Simulation summary

Crystal, Space group, Case, Theory, Remark, Result
HfSeH2, R-3m, -, rVV10, without LO-TO splitting, highest phonon wavenumber at q = 0 (without LO–TO splitting) 1292 cm-1
trigonal In2CdPd9, P-3m1, -, HISS, -, theoretical energy gap 0.00 eV
trigonal Sc3As2S, P-3m1, "+3.6% biaxial strain in the (0001) plane, other dimensions held", r²SCAN, -, electronic DOS in a window of about ±0.2 eV centered on the Fermi energy 0.333 states/eV per atom; E(ε) − E(0) 32.78 meV/atom; avg. in-plane stress (+ = tension) 6.880 GPa
hexagonal Li2Ni3Ba, P6/mmm, on the lattice of BaNi3Zn2, AM05, -, net magnetic moment μ 0.00 Bohr magnetons per atom
H5NBr2, Imm2, at 2 GPa, HSE06+D3, without LO-TO splitting, highest phonon wavenumber at q = 0 (without LO–TO splitting) 3298 cm-1
hexagonal Zn2Ag3La, P6/mmm, -, HSE, -, minimum optical phonon frequency ω_min at the Γ point (imaginary modes negative) 39.69 cm-1
orthorhombic bismuth oxysulphide, Pnnm, at 12 GPa, r²SCAN, -, mean electronic dielectric constant ε_∞ 9.795; long-wavelength refractive index n_∞ averaged over polarisation directions 3.130
SnGeSi6, P-42m, -, r²SCAN, -, minimum optical phonon frequency ω_min at the Γ point (imaginary modes negative) 92.61 cm-1